Computed values

Na5GaGe2 (P21/m), (001) surface, 8.1 Å film / r2SCAN+SOC (remark: doubtful: it includes the strain energy of another functional's geometry) / surface energy 0.31 J/m²
KTlO₂(112̄0) slab (R3̄m), 8.6 Å film / DFT-HSE06 / surface energy 0.53 J/m²
Li₄SrAs₂(112̄0) slab (R3̄m), 6.6 Å film / DFT-r2SCAN / surface energy 0.88 J/m²
Cd₂HgSeTe₂(010) slab (Cmc2₁), 11.7 Å film / PBEsol+D3 (remark: doubtful: it includes the strain energy of another functional's geometry) / surface energy 0.36 J/m²